Simulation summary

We ran DFT (PBEsol) on NbPt8 in I4/mmm and found that its E_form is -0.40 eV per atom.
When Sc3InGaN5 in Imm2 ((001) plane strained biaxially by -3%) is calculated with DFT (PBEsol), the harmonic average of the effective mass of holes over crystal directions is 0.449 m_0, the total energy per atom referenced to zero strain is 29.89 meV per atom and the average in-plane stress (tensile positive) is -14.61 GPa.